Simulation summary

| Formula | Symmetry | Method | G [GPa] | Elastic modulus [GPa] |
|---|---|---|---|---|
| tetragonal Na2ScHf2As3S2 | I4/mmm, No. 139 | r2SCAN | 43 | 108 |
| orthorhombic Cu2HgSnTe4 | Pmn2_1, No. 31 | r2SCAN+rVV10 | 20 | 54 |
| FeCoNi2 | P4/mmm | r2SCAN | 88 | 230 |
| Bi2Sb2SiO8 | Pcca | r2SCAN | 35 | 87 |
| CuPt-type In0.5Ga0.5P | - | r2SCAN | 43 | 108 |
| monoclinic CsAlTe2 | C2/c, No. 15 | r2SCAN | 6 | 15 |
| tetragonal Ag2HgSnTe4 | P-42m, No. 111 | r2SCAN+rVV10 | 12 | 33 |
| cubic Rb2LiGdH6 | Fm-3m, No. 225 | r2SCAN | 13 | 31 |